{"compound": "potassium yttrium fluoride (KY₂F₇)", "space_group": "Cmmm", "method": "r2SCAN meta-GGA", "formation energy [eV/atom]": -4.18}